{"formula": "hydroxyl-terminated α-Al₂O₃(0001) at a bridging OH coverage of 15.3 nm⁻²", "case": "Al atom (bonded to 3 C, and to O of the surface) of intact adsorbed AlMe3, adsorbate coverage of 0.73 per nm²", "xc": "r2SCAN on r2SCAN+rVV10 geometries", "Bader charge on Al in the ground state [e]": 2.33, "final-state partial charge on Al from Bader analysis, including the charge of the core hole [e]": 2.42, "ΔN_Bader of the adsorbate (core-hole state minus ground state, overestimates charge transfer)": 0.16}